Simulation summary

r²SCAN+SOC gives Al2Zr (P6222) a density of states within about 0.2 eV of the Fermi level of 1.000 states/eV per atom.